Calculated properties

- ferroelectric orthorhombic zirconium(IV) oxide(100) surface, film 10.5 angstroms in thickness: SevenNet-0 (machine-learned potential) surface energy 1.02 J/m²; vs measured: ZrO2 (amorphous): mean surface energy = 0.7 J/m² (surface enthalpy, derived from experimental data)
- dibismuth triselenide(010) surface (Pnma, #62), film 8.2 angstroms in thickness: PET-OMat-S (machine-learned potential) surface energy 0.23 J/m²
- BaMnAu2(110) surface (P4/mmm, #123), film 4.9 angstroms in thickness: MACE-MPA-0 (machine-learned potential) surface energy 0.30 J/m²
- hexagonal GeSb2Te4 (R-3m), (10-11) surface, 11.2 Å film: DFT (PBEsol) (remark: doubtful: it includes the strain energy of another functional's geometry) surface energy 0.43 J/m²
- Si3C2Ge(100) surface (C2, #5), film 15.2 angstroms in thickness: PBE+D3(BJ) (remark: doubtful: it includes the strain energy of another functional's geometry) surface energy 1.30 J/m²
- cotunnite-type calcium difluoride(001) surface, film 10.4 angstroms in thickness: DFT-LDA (remark: doubtful: it includes the strain energy of another functional's geometry) surface energy 0.70 J/m²; vs measured: CaF2 (Fm-3m): surface energy = 0.45 J/m² (experimental)
- aluminium nitride(110) surface (F-43m, #216), film 9.3 angstroms in thickness: DFT (r2SCAN) (remark: doubtful: it includes the strain energy of another functional's geometry) surface energy 2.48 J/m²
- hafnium zirconate(010) surface (Pmmn, #59), film 5.4 angstroms in thickness: DFT (PBE) surface energy 1.64 J/m²
- Sr2CuO2Br2(100) surface (I4/mmm, #139), film 10.0 angstroms in thickness: DFT (PBE) surface energy 0.82 J/m²
- WCrSi4(100) surface (C2/m, #12), film 11.5 angstroms in thickness: SevenNet-l3i5 (machine-learned potential) surface energy 1.50 J/m²
- InGa2Al2As5(010) surface (Cm, #8), film 4.1 angstroms in thickness: DFT (r2SCAN) (remark: doubtful: it includes the strain energy of another functional's geometry) surface energy 0.58 J/m²
- rock-salt zirconium(IV) carbide(110) surface (Fm-3m, #225), film 9.9 angstroms in thickness: PW91 (remark: doubtful: it includes the strain energy of another functional's geometry) surface energy 3.37 J/m²; vs measured: ZrC (Fm-3m): mean surface energy = 0.9 J/m²
- CsRbSiBrI5 (Imm2), (010) surface, 4.0 Å film: MS2 (remark: doubtful: it includes the strain energy of another functional's geometry) surface energy 0.10 J/m²
- shcherbinaite (divanadium pentoxide), (010) slab, film 11.6 angstroms in thickness: SevenNet-0+D3(BJ) (machine-learned potential) surface energy 0.74 J/m²
- hcp metallic silver(0001) surface, film 11.7 angstroms in thickness: DFT (PBEsol) surface energy 1.01 J/m²; vs measured: Ag (Fm-3m): mean surface energy = 1.12 J/m² (at the melting point)
- ZrTiSi4 (Amm2), (010) surface, 3.6 Å film: DFT (PBEsol) surface energy 2.24 J/m²
- PtNiAl3(11-20) surface (P3m1, #156), film 4.1 angstroms in thickness: DFT (r2SCAN) surface energy 1.71 J/m²
- Ti2CoAl3 (P4mm), (110) surface, 4.1 Å film: DFT (r2SCAN) (remark: doubtful: it includes the strain energy of another functional's geometry) surface energy 1.72 J/m²
- MoPt2-type VNi2(010) surface, film 7.1 angstroms in thickness: DFT (PBEsol) (remark: doubtful: it includes the strain energy of another functional's geometry) surface energy 3.56 J/m²
- CdPdO2(110) surface (Pmna, #53), film 7.0 angstroms in thickness: DFT (PBEsol) surface energy 1.18 J/m²
- BaSrHf2O6 (I-42m), (100) surface, 11.6 Å film: DFT (PBE) (remark: doubtful: it includes the strain energy of another functional's geometry) surface energy 1.17 J/m²
- SnGeO4 (P-421m), (001) surface, 18.3 Å film: MACE-MPA-0 (machine-learned potential) surface energy 2.08 J/m²
- Sn2Sb2SeTe4(010) surface (Cm, #8), film 12.2 angstroms in thickness: PET-MAD-S 1.6 (machine-learned potential) surface energy 0.11 J/m²
- TiGe2O6 (C2), (001) surface, 5.9 Å film: MS2 (remark: doubtful: it includes the strain energy of another functional's geometry) surface energy 1.60 J/m²
- Al2PAs (R3m), (11-20) surface, 11.8 Å film: DFT (PBEsol) surface energy 0.88 J/m²
- Mg5ZnO6(100) surface (C2/m, #12), film 19.0 angstroms in thickness: DFT (PBEsol) surface energy 0.98 J/m²
- InAlPSb(11-20) surface (R3m, #160), film 6.5 angstroms in thickness: PW91 (remark: doubtful: it includes the strain energy of another functional's geometry) surface energy 0.61 J/m²
- NbV(010) surface (Cmmm, #65), film 9.3 angstroms in thickness: DFT (PBE) surface energy 2.08 J/m²
- hcp copper(0001) surface (P63/mmc, #194), film 8.3 angstroms in thickness: DFT (r2SCAN) (remark: doubtful: it includes the strain energy of another functional's geometry) surface energy 1.51 J/m²; vs measured: Cu (Fm-3m): mean surface energy = 1.65 J/m²
- SrCuP (P63/mmc), (11-20) surface, 6.2 Å film: PET-OMAD-S (machine-learned potential) surface energy 1.06 J/m²
- t-hafnium(IV) oxide(100) surface, film 3.6 angstroms in thickness: PET-OMAD-S+D3(BJ) (machine-learned potential) surface energy 1.40 J/m²
- titanium monosilicide(010) surface (Cmmm, #65), film 10.3 angstroms in thickness: PBE+rVV10L (remark: doubtful: it includes the strain energy of another functional's geometry) surface energy 1.40 J/m²